Simulation summary

SiGeO₄ (C222₁, #20) was studied in PBE+D3(BJ), where its K_0 equals 18 GPa. In2GaAl3P6 (Cm) was studied in DFT-PBE, where its K_0 equals 73 GPa. Within PET-MAD-S 1.6 (machine-learned potential), Ge3C (P3m1) is found to have a K_0 of 94 GPa. Within GFN1-xTB (tight binding), Si₃Ge (Fmm2, #42) is found to have a K_0 of 75 GPa. Within PET-OMat-S (machine-learned potential), the platinum palladium germanide PtPdGe₂ (Pmc2₁, #26) is found to have a K_0 of 132 GPa. HgZnSeS (P3m1, #156) was studied in DFT-PBE, where its K_0 equals 51 GPa. Pb₂Sn₂Te₃Se (I4/mmm, #139) was studied in PET-OMat-S (machine-learned potential), where its K_0 equals 41 GPa. Ru2TaNbO8 (Immm) was studied in MACE-MPA-0 (machine-learned potential), where its K_0 equals 202 GPa. the zinc cadmium vanadium oxide ZnCdV₂O₇ (C2, #5) was studied in SevenNet-0 (machine-learned potential), where its K_0 equals 91 GPa. the yttrium manganese aluminum antimonide Y₂Mn₂AlSb (Amm2, #38) was studied in MACE-MPA-0 (machine-learned potential), where its K_0 equals 53 GPa. AlIn₇P₆As₂ (C2, #5) was studied in DFT-PBE, where its K_0 equals 59 GPa. Within DFT-PBEsol, intermetallic MnFeCo (I4mm, #107) is found to have a K_0 of 154 GPa. Within PET-MAD-S 1.6 (machine-learned potential), TaWGe₂Si₂ (Amm2, #38) is found to have a K_0 of 164 GPa. Hf₄Se₇Te (Pm, #6) was studied in SevenNet-0+D3(BJ) (machine-learned potential), where its K_0 equals 38 GPa. Within DFT-PBEsol, the hafnium titanium carbide Hf₂TiC₃ (P3̄m1, #164) is found to have a K_0 of 248 GPa. Cs₂Ga₂Te₃S (P1, #1) was studied in PET-OMat-S+D3(BJ) (machine-learned potential), where its K_0 equals 11 GPa.